DFT-r2SCAN predicts that the (101) surface of KGaSb4 (space group Pnma) has a surface energy of 0.47 J/m2.